{"formula": "ZrSi5C6", "sg": "P3m1", "xc": "DFT-PBEsol", "crystallographic density Dx [g cm⁻³]": 3.747, "average nearest-neighbor distance [Å]": 1.913, "cell parameter a [Å]": 3.140, "c lattice constant [Å]": 15.76, "⟨dNN⟩ (Zr site, 4-fold coordination) [Å]": 2.121}
{"formula": "ScInY2O6", "sg": "R3", "xc": "PET-OMat-S (machine-learned potential)", "average volume per atom [A^3/atom]": 13.6}
{"formula": "β-LiAl", "sg": "Fd-3m", "xc": "DFT-PBE", "lowest q = 0 optical phonon frequency ν_opt (minus sign if imaginary) [cm⁻¹]": 275.9}
{"formula": "SnSi5Ge6", "sg": "Cm", "case": "ε_[100] = -2.4%, uniaxial", "xc": "GFN1-xTB (tight binding)", "average volume per atom [A^3/atom]": 23.5}